Simulation summary

The C–N complex (CO–NO) in baddeleyite-type HfO2 (ground-state structure at each charge state q) was studied in HSE06 hybrid DFT (remark: the supercell may bias an open shell's anisotropy; not checked against measurements), where its Fermi level above E_V at which the stable charge state changes between +3 and +2, for a hydrostatic volume change of -1.5% equals 2.819 eV, its Fermi level above E_V at which the stable charge state changes between +3 and +2, for a hydrostatic volume change of +1.5% equals 2.921 eV, its ε(+3/+2) − E_VBM at -2% biaxial (001) strain equals 2.854 eV, its ε(+3/+2) − E_VBM at +2% biaxial (001) strain equals 2.950 eV, its ε(+3/+2) − E_VBM under [100] uniaxial stress at -1% strain equals 2.899 eV and its ε(+3/+2) − E_VBM under [100] uniaxial stress at +1% strain equals 2.826 eV.